{"compound": "CuIn₂AsTe₂", "space_group": "I-4m2, no. 119", "system": "(001) face", "method": "r2SCAN", "surface energy per unit area [J m-2]": 0.28}
{"compound": "Y₄CuTe₃", "space_group": "Cmmm, no. 65", "method": "HSE06", "V/N [A^3/atom]": 27.9}
{"compound": "Mg₁₆Cd₇GeTe₈Se₁₆", "space_group": "Pm, no. 6", "method": "HSEsol", "computed electronic band gap [eV]": 1.80}
{"compound": "AuRu11O48", "space_group": "P1", "method": "r²SCAN+rVV10", "modulus of rigidity (G) [GPa]": 8, "Young modulus [GPa]": 20}